Calculated properties

crystal; system; method; remark; ¹⁷O C_Q [MHz]
reduced-density amorphous InGaZnO₄ (ρ = 4.75 g cm⁻³); "O atom (bonded to 2 In and 1 Ga; 3.04 Å from the defect) at an O vacancy (charge 0; the missing O was bonded to 1 In, 1 Ga and 1 Zn; nearest metals Ga at 1.5 Å, In at 1.9 Å, Zn at 2.2 Å, Ga at 3.3 Å and Ga at 3.4 Å)"; HSE06 on r²SCAN geometries; "such values missed their lab check; a learned potential made the glass"; 5.98